| crystal | symmetry | theory | shear elastic modulus [GPa] | elastic modulus [GPa] |
|---|---|---|---|---|
| Re₂B₃ | R3̄m | DFT-r2SCAN | 180 | 461 |
| Mn₄O₇ | R3̄ | r²SCAN+U | 33 | 89.5 |
| KBa₄Sr₃Ir₄Ta₄O₂₄ | P4̄3m | DFT-r2SCAN | 92 | 239 |
| BaYSc4Te8 | P2/m | DFT-r2SCAN | 23 | 56 |